According to PET-OMAD-S (machine-learned potential), MoW5Ir4Ni2 (Cm) (-2.4% biaxial strain in the (001) plane) has an energy relative to the unstrained cell of 21.02 meV/atom and a mean in-plane stress, positive in tension of -10.40 GPa.

According to PET-MAD-S 1.6 (machine-learned potential), FrKGaAgCl₆ (F-43m) has a volume of 26.6 Å³ per atom.

At the PBEsol+DMFT level, WTaCo₈Al₂ (P3m1) shows a largest lasting moment of a d shell in the paramagnet of 0.402 μB, a largest instantaneous moment of a d shell of 1.479 μB and a mass enhancement of the quasiparticles of 1.480.

According to mBJ, HfO₂ (Pca2₁) (under uniaxial strain of -2.25% in the [001] direction, other dimensions fixed) has a hole mass (harmonic mean over directions) of 2.101 m_e.